Computed values

At the r2SCAN+rVV10//rev-vdW-DF2 level, SiH4(ads) on (Ni,Si)-terminated NiSi(111) with CH2CHCH2(ads) already present at 1.7 nm⁻² (lateral cell area: 1.16 nm²) (remark: the same calculation in rev-vdW-DF2 missed its lab check on clean surfaces; it may split as it lands) shows an E_ads (negative if bound) of -0.42 eV.
According to RPBE//rev-vdW-DF2, AlCl3(ads) on (Al,Co)-terminated CoAl(110) with CO(ads) already present at 6.6 nm⁻² (lateral cell area: 0.91 nm²) (remark: the same calculation in rev-vdW-DF2 missed its lab check on clean surfaces; the layer rearranges into a higher form than its reference, and a lower one may exist) has an E_ads (negative if bound) of 0.42 eV.
According to RPBE-D3//r2SCAN+rVV10, O2 on GaAs(100)(2×2) terminated by As dimers carrying one H per dimer (molecular adsorbate, areal density 0.78 nm⁻²) (remark: not checked against measurements; a bond of the surface opens) has an adsorption energy E_ads (negative = exothermic) of -0.92 eV.
At the HSE06-D3//r2SCAN+rVV10 level, MgCp2 adsorbed on a free monolayer of WS2 (molecular adsorbate, areal density 0.72 nm⁻²) (remark: not checked against measurements) shows an adsorption energy E_ads (negative = exothermic) of -0.69 eV.
At the RPBE//rev-vdW-DF2 level, AlCl3 adsorbed on Al/Cu-terminated η2-CuAl (001) (b < c < a axis convention) (remark: the same calculation in rev-vdW-DF2 missed its lab check) shows an E_ads (negative if bound) of -1.41 eV and a ΔE_f (vs. Al(s), HCl(g), H2(g)) of -4.30 eV.
At the RPBE//rev-vdW-DF2 level, Al(Me-amd)I2 adsorbed on Al/Cu-terminated θ-CuAl2(101) (Me-amd: N,N'-dimethylacetamidinate) (remark: the same calculation in rev-vdW-DF2 missed its lab check) shows an E_ads (negative if bound) of -0.08 eV and a reaction energy of formation from solid aluminum and the gases CH4, NH3, HI and H2 of 2.14 eV.
At the HSE06-D3//r2SCAN+rVV10 level, GaMe3 adsorbed on bare β-Si3N4(10-10) (molecular adsorbate, areal density 0.76 nm⁻²) (remark: not checked against measurements; partly dissociated, with a bond stretched by over 18%; at best metastable, as a reacted form is lower in r2SCAN+rVV10) shows an adsorption energy E_ads (negative = exothermic) of -1.56 eV.
According to r2SCAN+rVV10, CF4 adsorbed on Ge(100)-(2×1) with one OH and one H per dimer, all OH on the same side of the row (molecular adsorbate, areal density 0.78 nm⁻²) (remark: not checked against measurements) has an adsorption energy E_ads (negative = exothermic) of -0.27 eV.
According to optB88-vdW//rev-vdW-DF2, HCN on NbSi2(10-12) with Si termination and an N precoverage of 2.0 per nm² (lateral cell area: 1.53 nm²) (remark: the same calculation in rev-vdW-DF2 missed its lab check on clean surfaces; the surface itself rearranges; the search may have missed a lower arrangement of the layer) has an E_ads (negative if bound) of -2.08 eV and an adsorption energy difference from the bare surface (positive if weaker) of 0.04 eV.
At the optB88-vdW//rev-vdW-DF2 level, Ru/Si-terminated CsCl-type RuSi(110) precovered with 12.3 Si per nm², with PF3 adsorbed (lateral cell area: 0.97 nm²) (remark: the same calculation in rev-vdW-DF2 missed its lab check on clean surfaces) shows an E_ads (negative if bound) of -0.49 eV and an adsorption energy difference from the bare surface (positive if weaker) of 1.04 eV.
At the ωB97M-V//r2SCAN+rVV10 level, SiMe3(NMe2) adsorbed on GaN(0001), with H on three in four of the top Ga atoms (molecular adsorbate, areal density 0.95 nm⁻²) (remark: not checked against measurements; the slab has an unscreened polarization field) shows an adsorption energy E_ads (negative = exothermic) of -1.13 eV.
According to optB88-vdW//rev-vdW-DF2, CH3NCH2 adsorbed on Al/Ru-terminated RuAl(110) (remark: the same calculation in rev-vdW-DF2 missed its lab check) has an E_ads (negative if bound) of -1.80 eV and a ΔE_form with CH4, NH3 and H2 gases as the energy reference of 1.25 eV.
At the r2SCAN+rVV10 level, ZrCl4 adsorbed on the clean IrO2(110) surface (molecular adsorbate, areal density 0.83 nm⁻²) (remark: this method missed its lab check; partly dissociated, with a bond stretched by over 18%; the thin slab distorts; at best metastable, as a reacted form is lower in r2SCAN+rVV10) shows an adsorption energy E_ads (negative = exothermic) of -4.63 eV.
According to rev-vdW-DF2, CH3CH2I adsorbed on Ru(0001) precovered with 1.3 hfac per nm² (1.59 nm² cell, hfac: hexafluoroacetylacetonate) (remark: this method missed its lab check on clean surfaces) has an E_ads (negative if bound) of -1.73 eV.
According to rev-vdW-DF2, N2H4 on CH2CHCH2-precovered Mo(321) (2.7 CH2CHCH2/nm²) (lateral cell area: 1.11 nm²) (remark: this method missed its lab check on clean surfaces; the layer rearranges into a higher form than its reference, and a lower one may exist) has an E_ads (negative if bound) of -1.37 eV and an adsorption energy difference from the bare surface (positive if weaker) of 0.51 eV.
At the r2SCAN+rVV10//rev-vdW-DF2 level, Co(tmeda)Cl2 adsorbed on Si-terminated CoSi2(111) precovered with 6.1 Co per nm² (1.49 nm² cell, tmeda: tetramethylethylenediamine) (remark: the same calculation in rev-vdW-DF2 missed its lab check on clean surfaces; an adsorbed state may be short-lived) shows an E_ads (negative if bound) of -2.55 eV.